First-principles data

rev-vdW-DF2 predicts that substitutional Pt at the Ir site 3.5 Å below the Si-terminated IrSi(011) surface (lattice parameters b < a < c) has a height of Pt above the clean surface's top atoms of -3.43 Å, a displacement of Pt from the lattice site of 0.21 Å, a distance from Pt to the nearest Si of 2.41 Å, a distance from Pt to the nearest Ir of 2.81 Å, a Bader charge of Pt of -1.05 e and a largest displacement of a host atom of 0.22 Å.
LAK on r2SCAN geometries gives an O atom (neighbours Ga at 1.91 Å (which has 3 O), Ga at 1.92 Å (4 O), Zn at 2.05 Å (6 O), Zn at 2.06 Å (4 O); 3.07 Å from the defect) at an O vacancy holding one H (charge 0; as H on metal; the missing O was bonded to 3 In and 1 Ga; nearest metals Ga at 1.8 Å, In at 2.4 Å, In at 2.5 Å, In at 2.6 Å and Ga at 3.4 Å) in amorphous oxide with a metal composition of In:Ga:Zn = 2:1:2 (remark: not checked against measurements; a learned potential made the glass; it may ionize in a larger cell; this form is never the stable one in HSE06) an isotropic ¹⁷O hyperfine coupling of -50.4 MHz, a principal ¹⁷O hyperfine value (smallest in size) of -40.9 MHz, a principal ¹⁷O hyperfine value (middle in size) of -41.2 MHz and a principal ¹⁷O hyperfine value (largest in size) of -69.0 MHz.
BEEF-vdW on rescaled rev-vdW-DF2 geometries predicts that nitrogen ingress at the (100) face of copper (N areal density 1.7 nm⁻², from the energetically preferred site in the top 2.15 Å to that 2.15–4.3 Å below the surface) has an overall barrier (without zero-point energy) of 0.46 eV.
optB86b-vdW on r2SCAN geometries gives vacancy-assisted tin migration in titanium disilicide (space group Fddd, No. 70) (on the Si sublattice, in a pair with one Si vacancy, cell setting with a < b < c) (remark: the same calculation in r2SCAN missed its lab check) an activation energy of diffusion at a fixed vacancy concentration of 0.41 eV.
r²SCAN predicts that an O atom (bonded to 1 In and 3 Zn at 1.97 to 2.09 Å) in amorphous oxide with a metal composition of In:Ga:Zn = 1:3:2 (pristine, quenched model 4) (remark: such values missed their lab check; a learned potential made the glass) has a quadrupole coupling C_Q of ¹⁷O of -2.39 MHz and a field-gradient asymmetry η of 0.52.
r2SCAN+rVV10 gives monoclinic (P21/c) Hf0.5Zr0.5O2 with N on 6.25% of the anion sites and compensating vacancies on 3.12% of the O sites (stress-free, one quasi-random Hf16Zr16O58N4 cell) an effective coordination number of N of 3.9 and a mean bond length of N of 2.135 Å.
transition-state theory on ωB97M(2)//PBE0-D3(BJ) gives the gas-phase reaction BMe2(StBu) → BMe2(SH) + Me2C=CH2 (remark: not checked against measurements) a log10 of the high-pressure rate constant in s⁻¹ (200 °C) of -13.7, a log10 of the high-pressure rate constant in s⁻¹ (300 °C) of -8.8 and a log10 of the high-pressure rate constant in s⁻¹ (400 °C) of -5.4.
r2SCAN+rVV10//rev-vdW-DF2 predicts that SiH2F2* → SiH2F* + F* on the Si-terminated tetragonal WSi2(112) surface (remark: not checked against measurements) has a reaction energy (each species adsorbed separately) of -1.12 eV.
ωB97M-V//ωB97X-D3(BJ) predicts that the gas-phase oxidative addition Ir(hfac)(CO)2 + H2 → IrH2(hfac)(CO)2 (hfac: hexafluoroacetylacetonate) has a Eckart tunneling factor at the highest transition state (100 °C) of 1, a Eckart tunneling factor at the highest transition state (200 °C) of 1, a Eckart tunneling factor at the highest transition state (300 °C) of 1 and a Eckart tunneling factor at the highest transition state (400 °C) of 1.
optB88-vdW//rev-vdW-DF2 gives Ti(CH3)* → Ti(CH2)* + H* on Si-terminated TiSi(210) (b < c < a) (remark: the same calculation in rev-vdW-DF2 missed its lab check) an activation barrier from the adsorbed reactant of 1.03 eV.
r2SCAN+rVV10 predicts that atomic phosphorus (one atom) on a freestanding monolayer h-BN nanosheet with a single N-site vacancy (the relaxed defect's two sides differ, and one is called the upper) (remark: only between two bound sites, not for getting free; leaving the opening costs more) has a zero-point correction to the barrier to pass through the sheet from where it lands (from above) of 0.01 eV.
LDA on r2SCAN geometries gives [001](110) slip in ruthenium monoaluminide (space group Pm-3m, No. 221) (biaxially compressed by 2% in the plane) (remark: not checked against measurements) a unstable stacking fault energy (relaxed only along the normal) of 1154 mJ/m².
PBEsol + a wind-force scattering model gives the hop of a host Cu atom into an adjacent Cu vacancy in Al3Cu2 (space group P-3m1, No. 164) (4.1 Å hop along (1, 1, 0) in fractional coordinates) (remark: the same calculation in r2SCAN missed its lab check; the jump passes through an intermediate minimum) an electron-wind coefficient K, the wind's effective charge times the resistivity (negative if pushed along the electron flow) (current along the jump) of -91 μΩ cm.
RPBE//rev-vdW-DF2 gives H2 adsorbed on Ru(10-15) precovered with 2.4 (EtCp) per nm² (1.69 nm² cell) (remark: the same calculation in rev-vdW-DF2 missed its lab check on clean surfaces; it may split as it lands) an adsorption energy (negative if bound) of -0.10 eV.
RPBE//rev-vdW-DF2 gives the reaction Ti(C6H6)2(g) + Al(CH3)3(g) → TiAl(s) + 2 C6H6(g) + 3/4 C2H4(g) + 3/2 CH4(g) (remark: this method missed its lab check, putting depositions too far uphill) an electronic reaction energy of -1.54 eV, a reaction free energy with each gas at 1 bar (200 °C) of -2.63 eV, a reaction free energy with each gas at 1 bar (300 °C) of -2.86 eV and a reaction free energy with each gas at 1 bar (400 °C) of -3.08 eV.
r2SCAN+rVV10 predicts that the band of the antisymmetric C-H stretch of CH3 bonded to N (the higher in wavenumber of 2 such; 2 modes per cell) at the reacting site after the step SiMe3(NMe2) → SiMe3* + NMe2* on clean silicon (100) surface with p(2×2) dimer buckling (slab model with a cell area of 1.2 nm²) (remark: the product may have lower forms) has a harmonic wavenumber of the band's lowest mode of 3078 cm-1 and a harmonic wavenumber of the band's highest mode of 3087 cm-1.
transition-state theory on ωB97M-V//PBE0-D3(BJ) predicts that the gas-phase reaction SnCl3(OtBu) → SnCl3(OH) + Me2C=CH2 (remark: not checked against measurements) has a log10 of the high-pressure rate constant in s⁻¹ (200 °C) of -9.4, a log10 of the high-pressure rate constant in s⁻¹ (300 °C) of -5.3 and a log10 of the high-pressure rate constant in s⁻¹ (400 °C) of -2.4.
r²SCAN gives an excess Ga atom dissolved in fluorosilicate glass (SiOF) at 7% F (energetically preferred site of each cell, arithmetic mean over cells) (remark: not checked against measurements; the glass is a bond-switching model; inside a band) a transition level above valence band (+3/+1) of -0.05 eV.
harmonic transition-state theory on rev-vdW-DF2 gives the reaction Mo(EtCp)* + H* → Mo* + EtCpH* on Mo(110) (EtCpH: 1-ethylcyclopentadiene) (remark: this method missed its lab check on barriers; the saddle is only one stage's, and another may be higher; DFT didn't follow the whole path) a log10 of the forward rate constant in s⁻¹ (200 °C, per site at unit coverages) of -8.2, a log10 of the forward rate constant in s⁻¹ (300 °C, per site at unit coverages) of -4.5, a log10 of the forward rate constant in s⁻¹ (400 °C, per site at unit coverages) of -1.9 and a log10 of the backward rate constant in s⁻¹ (300 °C, per site at unit coverages) of 2.9.
r2SCAN ΔSCF predicts that an O atom (of a hydroxyl; neighbours In at 2.18 Å (which has 6 O), In at 2.20 Å (5 O), Zn at 2.33 Å (5 O); H at 0.983 Å; 0.98 Å from the defect) at interstitial H (charge +1; as a hydroxyl; nearest metals In at 2.5 Å, In at 2.7 Å, Zn at 2.8 Å, In at 2.9 Å and In at 3.0 Å) in amorphous oxide with a metal composition of In:Ga:Zn = 5:1:3 (remark: a learned potential made the glass; without the cell's charged background, about 0.2 eV higher per unit of positive charge) has a core-level O 1s binding-energy shift (relative to its element's mean in the defect-free film) of 1.68 eV.
r2SCAN+rVV10 predicts that Ruddlesden-Popper Ca3Sn2O7 (stress-free, space group Cmc21) (remark: not checked against measurements) has an effective coordination number of Sn of 6, a largest displacement of Sn from its ideal site of 0.10 Å and a largest displacement of O from its ideal site of 0.66 Å.
B2GP-PLYP-D3(BJ)//ωB97X-D3(BJ) predicts that gaseous BF3(OH2) (name: aquatrifluoroboron) (remark: not checked against measurements) has an adiabatic ionization energy (the cation is in loosely held pieces) of 12.08 eV and an adiabatic electron affinity (the anion is in loosely held pieces) of 0.15 eV.
r2SCAN+rVV10//rev-vdW-DF2 predicts that atomic Cu adsorbed on Al-terminated θ-CuAl2(001) precovered with 6.8 CH3 per nm² (periodic surface cell of 1.46 square nanometres) (remark: the same calculation in rev-vdW-DF2 missed its lab check on clean surfaces; the surface itself rearranges; the layer rearranges into a higher form than its reference, and a lower one may exist; an adsorbed atom has sunk below the surface) has a formation energy (against Cu(s)) of -0.10 eV and a change in adsorption energy from the clean surface (positive if weaker) of -0.50 eV.
B3LYP-D4/C-PCM with no outer waters predicts that aqueous [Ba(C2H4O7P2)(H2O)6]²⁻ (distorted capped square antiprismatic, singlet, ligand bound by 3 phosphoryl O, protonated at alcohol O; ligand, in any protonation state: 1-hydroxyethane-1,1-diphosphonate) has a O-H bond length of the most positive H of 0.970 Å, a zero-point energy of 590.7 kJ/mol and a coordination number of Ba of 9.
ωB97M-V//ωB97X-D3(BJ) gives the gas-phase dissociative electron attachment e⁻ + YH3 → YH2⁻ + H (remark: not checked against measurements) a thermochemical threshold energy at 0 K of 2.30 eV.
r²SCAN gives an In atom (bonded to 5 O; 2.50 Å from the defect) at interstitial H (charge +1; as a hydroxyl; nearest metals In at 2.5 Å, In at 2.7 Å, In at 2.7 Å, Ga at 2.8 Å and Ga at 2.9 Å) in amorphous indium gallium oxide with an atomic In:Ga ratio of 3:1 (remark: not checked against measurements; a learned potential made the glass; includes a lasting rearrangement of the glass; without the cell's charged background, about 0.2 eV higher per unit of positive charge; with the core hole its sign may differ) an initial-state In 1s binding-energy shift (relative to its element's mean in the defect-free film) of 0.21 eV and an initial-state In 1s binding-energy shift (relative to the same atom without the defect) of 0.22 eV.
LAK on r2SCAN geometries predicts that an O atom (bonded to 3 In; 3.71 Å from the defect) at interstitial H (charge -1; as a hydroxyl; nearest metals In at 2.5 Å, In at 2.5 Å, In at 2.7 Å, Zn at 2.8 Å and Zn at 2.8 Å) in amorphous InGaZnO4 (cooled at 3 K/ps) (remark: such values missed their lab check; a learned potential made the glass; it may ionize in a larger cell; metals trap two of the electrons, and in HSE06 such forms are almost never as stable as charge +1; includes a lasting rearrangement of the glass) has a quadrupole coupling C_Q of ¹⁷O of 3.19 MHz.
HSE gives Cu3Au-type Ir3Sc (r²SCAN geometry) a ballistic conductance per area (across the (001) plane) of 1.04 ×10¹⁵ S/m², a ballistic conductance per area (across the (110) plane) of 1.02 ×10¹⁵ S/m² and a ballistic conductance per area (across the (111) plane) of 1.03 ×10¹⁵ S/m².
transition-state theory on r2SCAN+rVV10 with PBEsol's prefactor gives one Ir adatom on the Rh(111) surface biaxially compressed by 1.5% (remark: not checked against measurements; functionals disagree on its spin; the slab's magnetism may be an artefact; only a scale, as the barrier is under 3 kT) a rate per path of hopping in the easiest direction (400 °C) of 9.9e+10 s⁻¹.
B2GP-PLYP-D3(BJ)//ωB97X-D3(BJ) predicts that dissociative electron ionisation of an isolated SnCl2(NH2) molecule into SnCl2⁺, neutral NH2 and 2 outgoing electrons (remark: not checked against measurements) has a thermochemical threshold energy at 0 K of 11.15 eV.
vdW-DF2 predicts that NH3 adsorbed on bare NiSi(010), in the setting Pnma, whose b is the shortest axis (coverage 0.89 per nm², intact) (remark: the thin slab distorts; the surface is metastable, as it has a lower form) has a shortest bond from adsorbate N to surface Si of 2.04 Å.
transition-state theory on HSE06-D3(BJ)//r2SCAN+rVV10 predicts that H2 adsorbed on amorphous Al2O3 (7.2 OH/nm²) after the reaction Ru(dmbd)(CO)3 → Ru(dmbd)(CO)2* + CO (1.11 nm² periodic slab model) (remark: not checked against measurements; one patch of a glass that a learned potential made; the slab has a lower form) has a Arrhenius activation energy of molecular desorption (250 °C) of 0.04 eV, a log10 of the rate constant of molecular desorption in s⁻¹ (150 °C) of 12.1, a log10 of the rate constant of molecular desorption in s⁻¹ (250 °C) of 12.2, a log10 of the rate constant of molecular desorption in s⁻¹ (350 °C) of 12.2 and a log10 of the rate constant of molecular desorption in s⁻¹ (450 °C) of 12.2.